With RPBE//rev-vdW-DF2, we obtain for the reaction C2* → 2 C* on Al/Cu-terminated η2-CuAl(001) (axes b < c < a) (remark: the surface itself rearranges) an activation energy from the adsorbed reactant of 2.62 eV. Calculations on H at an interstitial site in amorphous In-Ga-Sn oxide (In:Ga:Sn = 4:1:1 at. ratio) (sample average) with HSE06 + transition-state theory with r2SCAN prefactors (remark: a learned potential made the glass; the activation energy is too high, to judge by measurements on In-Ga-Zn oxides) yield an activation energy for defect diffusion (charge +1, 100–400 °C) of 1.35 eV. With hybrid DFT (HSE06), we obtain for Ir on Ti's site in rutile TiO2 (P42/mnm) (charge +1, spin 1, about D2h symmetry, nucleus: O with 3 Ti at 1.88 to 1.99 Å, 5.39 Å from the atom with the most spin, mean of 4 alike) a smallest-magnitude principal value of the ¹⁷O hyperfine tensor of 0.03 MHz, a ¹⁷O A-tensor eigenvalue of intermediate magnitude of 0.16 MHz, a ¹⁷O HFC principal value Aii (greatest in magnitude) of -0.96 MHz and a core spin-polarisation contribution to A_iso(¹⁷O) of 0.31 MHz. Calculations on In on Hf's site next to Y on Hf's site in monoclinic HfO2 (P21/c) (charge -1, spin 1/2, about C1 symmetry, nucleus: O with 4 Hf at 2.14 to 2.26 Å, 2.69 Å from the atom with the most spin) with r2SCAN on HSE06 geometries (remark: this charge is never the stable one; in a test radical the isotropic part was over 25% off the all-electron value) yield an isotropic part of the ¹⁷O hyperfine tensor of -5.43 MHz and an anisotropic part b of the ¹⁷O hyperfine interaction (A∥ = a_iso + 2b) of -5.73 MHz. Calculations on adsorbed N2H4 on Me-amd-precovered (2.4 nm⁻²) Ru(10-15) (1.69 nm² cell, Me-amd: N,N'-dimethylacetamidinate) with rev-vdW-DF2 (remark: this method missed its lab check on clean surfaces; the clean surface's cell may differ in width) yield an E_ads − E_ads(clean surface), positive if weaker of 0.59 eV. With HSE06 at r2SCAN's lattice, we obtain for a Li dopant on a Zn site in IGZO (InGaZnO4) (P2/m) (Ga and Zn ordered in rows, charge -1, Cs symmetry, atom: the defect's Li, with 4 O as neighbours) an Einstein frequency along the stiffest axis (all other atoms fixed) of 423 cm^-1. Calculations on the band of the Ge-O stretch of OH bonded to Ge (2 modes per cell) at the reacting site after the step O-H* + Hf(NEtMe)4 → O-Hf(NEtMe)3* + HNEtMe on Ge(100)-(2×1), with one OH and one H on each dimer, and every OH on the same side of the row (1.3 nm² cell) with r2SCAN+rVV10 (remark: the product may have lower forms) yield an ω_harm (lowest mode of the band) of 658 cm^-1 and a highest harmonic frequency in the band of 665 cm^-1. Calculations on an interstitial Cu atom complexed with a Ga dopant on an Al site in alpha-alumina (charge +3, spin 1, about C1 symmetry, nucleus: Cu with 6 O at 1.90 to 1.92 Å and 1 Al at 2.28 Å, part of the defect and with the most spin) with hybrid DFT (HSE06) yield a spin-up minus spin-down electron count in the atom's Voronoi cell of 1.001 electrons, a PAW-sphere s spin population of the atom of -0.011 electrons, a p-orbital spin population in the atom's PAW sphere of -0.018 electrons and a d contribution to the site's PAW-sphere spin magnetisation of 1.029 electrons. With HISS, we obtain for a Si dangling bond (backed by three Si) near the interface of HfSiO4 on Si(001) (0.6 Å into the Si from interface 1, the upper (001) face of Si against HfSiO4, total charge 0, reaction: Si-H + H2O → Si-OH + H2) (remark: one path at one site in one model; not checked against measurements) an energy of the reaction's starting structure, taking the isolated uncharged passivated site plus H2O in vacuum as zero of -0.82 eV, a transition-state energy relative to the isolated neutral passivated site and gas-phase H2O of 1.51 eV and a product-state energy referenced to the isolated neutral passivated defect and gaseous H2O of -0.13 eV. Calculations on an Y dopant on a Zr site complexed with a Mg dopant on a Zr site in monoclinic zirconia (lowest-energy configuration for each charge state) with hybrid DFT (HSE06) (remark: not checked against measurements) yield a minimum principal component of the elastic dipole tensor, charge state -1, Fermi level at the valence band maximum (positive for expansion) of -1.6 eV, a median eigenvalue of Pij for q = -1 and EF = Ev (positive = lattice expansion) of 3.9 eV and a largest principal value of the elastic dipole tensor in charge state -1 with the Fermi level at the VBM (positive for lattice expansion) of 15.3 eV. With binary-encounter-Bethe (BEB) theory on G0W0 levels//ωB97X-D3(BJ), we obtain for gaseous Ta(SiMe3)Cl4 (name: tetrachloro(trimethylsilyl)tantalum) (remark: not checked against measurements) a total electron-impact ionization cross section at 10 eV of 0.158 Å², a total electron-impact ionization cross section at 12 eV of 0.882 Å², a total electron-impact ionization cross section at 15 eV of 4.64 Å², a total electron-impact ionization cross section at 20 eV of 12.7 Å², a total electron-impact ionization cross section at 30 eV of 23.0 Å² and a total electron-impact ionization cross section at 50 eV of 30.6 Å². With HSE06 (partly with r2SCAN force constants) + T-matrix and Boltzmann transport, we obtain for a Ge dopant on a Zn site in zinc-blende ZnSe (with 1 × 10²⁰ cm⁻³ of charge-neutral defects) (remark: the same calculation in r2SCAN missed its lab check; from a small supercell, whose images affect the defect strongly) an average phonon-defect scattering rate at 0.5 THz due to the mass difference only of 0.00024 ns⁻¹, an average phonon-defect scattering rate at 1 THz due to the mass difference only of 0.0056 ns⁻¹, an average phonon-defect scattering rate at 1.5 THz due to the mass difference only of 0.062 ns⁻¹, an average phonon-defect scattering rate at 2 THz due to the mass difference only of 0.49 ns⁻¹ and an average phonon-defect scattering rate at 3 THz due to the mass difference only of 0.64 ns⁻¹. Calculations on a vacancy of O in ceria (CeO2) (Fm-3m) (charge +2, atom: O with 4 Ce at 2.30 to 2.50 Å, 2.5 Å from the defect) with DFT (r2SCAN) yield a QTAIM atomic charge of O in the ground state of -1.22 e and a Bader charge difference Δq of O (defective minus pristine crystal) of -0.03 e. Calculations on an O vacancy defect complexed with an Al dopant on a Si site in zircon (ZrSiO4) (charge +2, spin 1/2, about C1 symmetry, nucleus: Zr with 8 O at 2.11 to 2.31 Å, 2.18 Å from the atom with the most spin) with DD-PBE0 on HSE06 geometries yield a ⁹¹Zr quadrupole coupling constant CQ of -20.8 MHz and a spin-up minus spin-down electron count in the atom's Voronoi cell of -0.008 electrons. With rev-vdW-DF2//r2SCAN+rVV10, we obtain for the reaction Hf(NH2)4* → Hf vacancy + Hf(NH2)4(g) at a top Hf atom (originally bonded to 6 F; already out on the surface, 6.3 Å from its lattice site) on fluorinated monoclinic HfO2(-111), with 18.3 F per nm² (in a rebuilt form of the surface, 1.31 nm² cell) (remark: not checked against measurements; the surface has many rebuilt forms, and lower ones may exist; the surface is metastable, as it has a lower form) a ΔE_des of the etch product of 3.45 eV. Calculations on a P interstitial in zinc-blende gallium phosphide (F-43m) (total magnetic moment 0 μB for q = +1 and 1 μB for q = 0, metastable configuration at q = 0) with HISS (remark: other motions may carry the capture; the carrier changes its orbital on the way; such barriers missed their lab check, and real ones can be far lower) yield an Eb (Marcus), electron capture, q = +1 of 0.02 eV. Calculations on a single Ag adatom at a densely packed step edge of Ni(100) with RPBE (remark: the same calculation in r2SCAN+rVV10 missed its lab check on barriers) yield an energy barrier for adatom hops across the upper terrace of 0.315 eV, an edge-diffusion activation barrier at the lower step edge (hop mechanism) of 0.162 eV, an activation energy for hopping down over the step edge, starting at the upper edge of 0.482 eV, an Ehrlich–Schwoebel barrier for hopping (step-descent saddle energy minus terrace saddle energy) of 0.155 eV, an Eex for descent of the step (from the upper edge) of 1.049 eV and a step-edge (Ehrlich–Schwoebel) barrier for interlayer exchange, descent saddle minus terrace saddle of 0.723 eV. Calculations on Zn-Zr co-doped wurtzite AlN with 8.33% Zn and 8.33% Zr on the cation sites ((0001) film, 0% biaxial strain, one Al40Zn4Zr4N48 SQS, lowest-barrier unconstrained switching path found, 48 f.u.) with DFT (LDA) (remark: not checked against measurements) yield a transition-state energy for polarization switching, relative to the initial polar state of 88.8 meV per formula unit. With DFT (r2SCAN), we obtain for an O atom (bonded to 3 Ga; 3.40 Å from the defect) at interstitial H (charge -1; as a hydroxyl; nearest metals Ga at 2.4 Å, Ga at 2.5 Å, Ga at 2.7 Å, Ga at 3.3 Å and Ga at 3.3 Å) in Ga2O3 with an amorphous structure (remark: such values missed their lab check; a learned potential made the glass; metals trap two of the electrons; includes a lasting rearrangement of the glass) a ¹⁷O quadrupole coupling C_Q (eQV_zz/h) of 6.09 MHz and a quadrupole asymmetry parameter η of 0.37. With DD-PBE0, we obtain for Cl_i in a-In-Zn-O (In:Zn = 2:1) (site where the -1 charge state is a chloride anion, Cl coordinated to one Zn at 2.51 Å and two In at 2.63 and 2.71 Å, EF at the conduction band edge, with respect to 1/2 Cl2) (remark: a learned potential made the glass; not checked against measurements; one site in one model) an energy required to form the defect in charge state -1 of -0.69 eV. Calculations on one additional He atom incorporated in an amorphous WN matrix (in one cell, at the highest saddle of the easiest endless path, with nearby atoms N 1.97, N 2.00, N 2.01, N 2.10, W 2.16, W 2.44, W 2.51, W 2.72 Å away) with DFT (r2SCAN) (remark: a learned potential made the glass) yield a partial charge on helium from Bader analysis of -0.07 e, a partial atomic volume Ω_He (rough estimate) of 5.7 Å3 and a Δr_max over all host atoms (found for N) of 0.41 Å. Calculations on one Fe atom on free-standing monolayer h-BN with a six-atom hole (one ring) whose 6 rim atoms each carry one H (at the transition state for passing through) with r2SCAN+rVV10 yield a nearest-neighbor Fe–B distance of 2.42 Å and an energy cost of deforming the sheet of 1.27 eV. With r2SCAN+rVV10, we obtain for the band of the bend of CH bonded to two C and Ir (mixed with the skeletal bend at CH bonded to two C and Ir; the 6th highest in wavenumber of 6 such; one mode per cell) at the reacting site after the step Pt(MeCp)Me3 → Pt(MeCp)Me2* + Me* on uncovered (111) face of iridium (1.0 nm² supercell) (remark: not checked against measurements; other bonds also changed, which the equation doesn't show; the product may have lower forms) an IR band intensity per simulation cell (electric field along the surface normal) of 2.2 km/mol. With HISS, we obtain for an Al vacancy defect complexed with a C dopant on a N site in wurtzite aluminum nitride (P63mc) (M_tot = 0 μ_B at q = +2, M_tot = 1 μ_B at q = +1) (remark: it has rearranged away from the named sites; the same atoms are lower as another defect; one charge is never the lowest (negative U); an unsure charge correction) a mass-weighted displacement ΔQ between charge states +2 and +1 of 1.39 amu^½ Å and a largest single-atom relaxation between charge states +2 and +1 of 0.25 Å. Calculations on Hf0.5Zr0.5O2:(La,Mo) in the polar Pca2₁ phase, on 12.5% and 6.25% of cation sites respectively (relaxed lattice parameters and positions (zero stress), one Hf13Zr13La4Mo2O64 SQS, no configurational averaging) with hybrid DFT (HSE06) (remark: the polar phase is strongly distorted) yield a mean static relative permittivity at constant strain of 30.5, a static dielectric constant along the long a axis at fixed strain of 21.6, a static dielectric tensor component ε22 at constant strain of 34.3 and a static dielectric constant along the polar c axis at fixed strain of 35.5. Calculations on the antipolar Pbca phase of HfO2 with Be substituted on 3.12% of the cation sites and 1.56% of the O sites vacant for charge compensation (epitaxially strained to the (001) plane of the polar phase at -2% biaxial strain, in its own lowest-energy orientation, single Hf31BeO63 SQS) with HSE06 on r2SCAN+rVV10 geometries (remark: not checked against measurements) yield an energy relative to the polar o-phase (Pca2_1) film of -41.4 meV per formula unit. Calculations on an Au dopant on a Ga site in luzonite Ga3AlAs4 (alloy with an ordered atomic arrangement) with hybrid DFT (HSE06) yield an E_ZPL (electron capture, initial charge -1) of 0.86 eV, a structural relaxation energy after a defect of charge -1 captures an electron of 0.18 eV, a mean phonon energy of the q → q − 1 electron-capture transition with q = -1 of 24 meV, a lower bound on the HR factor for electron capture at charge -1 of 7.6, a classical ΔEb for nonradiative electron capture at charge -1 of 0.66 eV and an emission peak energy for radiative electron capture in charge state -1 of 0.69 eV. Calculations on Hf0.5Zr0.5O2:(Y,Mo) in the polar Pca2₁ phase, on 12.5% and 6.25% of cation sites respectively (fully relaxed at zero stress, one Hf13Zr13Y4Mo2O64 special quasirandom structure, uniform switching path that exchanges the polar and spacer layers) with DFT (LDA) (remark: not checked against measurements) yield a transition-state energy for polarization switching, relative to the initial polar state of 27.1 meV per formula unit, an energy of the polarization-reversed state with respect to the starting state, for a fixed dopant arrangement of 6.7 meV per formula unit and a spontaneous polarization Ps (half the switched charge along c) of 52.0 μC cm⁻². With DD-PBE0 on r2SCAN+rVV10 geometries, we obtain for perovskite-type BaTiO3 in which sodium replaces 2 of the barium atoms and tantalum replaces 2 of the titanium atoms in 8 formula units (single quasirandom supercell with Cm symmetry at zero stress) (remark: not checked against measurements) a calculated energy gap of 3.78 eV. Calculations on a surface Si atom (bonded to 3 N, and to N of the adsorbate; 0.2 Å below the adsorbate-free surface's top heavy atom; one of 3 alike) beside intact adsorbed Zr(NMe2)4 on beta-Si3N4 (0001) (clean surface) (surface coverage 0.67 nm⁻²) with HSE06 ΔSCF on r2SCAN+rVV10 geometries (remark: its lab check passed, but had no case like this; the surface is metastable, as it has a lower form; partly dissociated, with a bond stretched by over 18%) yield a BE(Si 2p3/2) relative to E_vac of the surface prior to adsorption (single-line experimental calibration) of 107.09 eV and a Si 2p3/2 BE shift from the substrate signal of 0.28 eV. Calculations on a single Mo adatom on Al(111) with Ta in a quarter of its top layer with DFT (PBEsol) (remark: the same calculation in r2SCAN+rVV10 missed its lab check on metal adatoms; the added element's arrangement is assumed) yield an E_ads (vs. isolated atom, negative = bound) of -4.046 eV. With LAK ΔSCF on r2SCAN geometries, we obtain for an In atom (neighbours O at 2.08, 2.10, 2.11 and 2.16 Å; H at 1.83 Å; nearest metal Zn at 2.85 Å; 1.83 Å from the defect) at interstitial H (charge -1; as H on metal; nearest metals In at 1.8 Å, Zn at 1.9 Å, Zn at 2.1 Å, In at 2.9 Å and In at 2.9 Å) in amorphous indium zinc oxide with an atomic In:Zn ratio of 1:2 (remark: not checked against measurements; a learned potential made the glass; usually not the lowest form at this charge; without the cell's charged background, about 0.2 eV higher per unit of positive charge) an indium 3d core-level binding energy minus its mean value in the film without defects of -0.39 eV.